Compound, Case, Method, Remark, Result
reaction Ru(cymene)(chd)* → Ru(cymene)* + chd* on Ru(0001) precovered with 0.6 cymene per nm², "1.59 nm² cell, chd: 1,3-cyclohexadiene, cymene: p-cymene", harmonic transition-state theory on rev-vdW-DF2, "this method missed its lab check on clean surfaces' barriers; DFT didn't follow the whole path; the saddle is mainly another motion than the bond's breaking; may be too fast, as any rise to the separated fragments isn't counted", "log10 of the forward rate constant in s⁻¹ (200 °C) -25.1; log10 of the forward rate constant in s⁻¹ (300 °C) -18.2; log10 of the forward rate constant in s⁻¹ (400 °C) -13.4; log10 of the reaction probability per collision from the gas (300 °C, if the layer doesn't block it) -23.2"
CCHC(C)O* dissociation to CCC(C)O* + H* at the (110) surface of molybdenum, -, harmonic transition-state theory on optB88-vdW//rev-vdW-DF2, the same calculation in rev-vdW-DF2 missed its lab check on barriers, "log10 of the forward rate constant in s⁻¹ (200 °C) 3.1; log10 of the forward rate constant in s⁻¹ (300 °C) 4.8; log10 of the forward rate constant in s⁻¹ (400 °C) 6.1; log10 of the backward rate constant in s⁻¹ (300 °C, per site at unit coverages) 5.0"